Computed values

An In atom (bonded to 5 O; to 6 O without the defect; 2.26 Å from the defect) at an O vacancy (charge 0; the missing O was bonded to 2 In, 1 Ga and 1 Zn; nearest metals Ga at 1.6 Å, In at 1.9 Å, Zn at 2.0 Å, In at 2.3 Å and In at 3.6 Å) in a-InGaZnO<sub>4</sub> obtained at a quenching rate of 270 K ps⁻¹ was studied in HSE06 on r2SCAN geometries (remark: such values missed their lab check, which had only other elements; a learned potential made the glass), where its ¹¹⁵In C_Q equals 234 MHz.